First-principles data

Crystal, Case, Method, Remark, Result
free-standing (001) slab of polar orthorhombic (Pca21) ZrO2 with 6 cation layers, "polar axis c, 1×2 cell, with 2 × (OH⁻ added on the positive face and H⁺ added on the negative face), doped with 2 N for O and 1 O vacancy per 53 Å² cell, dopants in the outermost cation layer at the polarization's positive face", PBEsol on r2SCAN+rVV10 geometries, not checked against measurements; includes a lasting rearrangement of the host, N dopant formation energy with NH3 as the source and H2O as the sink 1.826 eV per N
"freestanding HfO2 membrane with (-111) faces and 6 cation layers, derived from the monoclinic P21/c polymorph", "bare, doped with 2 N for O and 1 O vacancy per 44 Å² cell, dopants in the middle layers", r2SCAN on r2SCAN+rVV10 geometries, not checked against measurements, N dopant formation energy with NH3 as the source and H2O as the sink 3.322 eV per N; unsigned change in vacuum-level step relative to the undoped film 0.31 eV